Calculated properties

CoNi2Al3 in #164 by r2SCAN (remark: doubtful: it includes the strain energy of another functional's geometry) -> energy of mixing from NiAl and CoAl in the Pm-3m structure 32.59 meV/atom